DFT results

rev-vdW-DF2 gives the band of the Hf-O stretch of OH bonded to Hf (mixed with the bend of OH bonded to Hf; one mode per cell) at the reacting site before the step O-HfCl(OH)2* + H2O → O-Hf(OH)3* + HCl (earlier: HfCl4 binds at O-H and loses Cl as HCl, then H2O replaces the grafted group's Cl with OH, releasing HCl (twice)) on low-cristobalite SiO2(101) (single-silanol coverage: 4.9 nm⁻²) (slab model with a cell area of 1.6 nm²) (remark: such values missed their lab check in r2SCAN+rVV10) a harmonic vibrational wavenumber ν̃ of 621 cm^-1.